With MACE-MPA-0 (machine-learned potential), we obtain for Co2Pd (P-3m1) (-1% biaxial strain in the (0001) plane) a frequency of the lowest Γ-point optical mode (negative values denote imaginary frequencies) of 99.06 cm^-1.